DFT results

The reaction MoO2Cl2 → MoO2Cl* + Cl* at a full inhibitor layer of 1,3-diisopropylimidazol-2-ylidene (bound by IiPr → C9H15N2* + ½ H2; 1.7 per nm²), less one molecule per cell, on bare TiN(100) (1.78 nm² cell) was studied in r2SCAN+rVV10 (remark: its electronic state is in doubt), where its interatomic distance between the reacting molybdenum and chlorine atoms at the transition state equals 3.91 Å and its interatomic distance between the reacting chlorine and titanium atoms at the transition state equals 2.80 Å.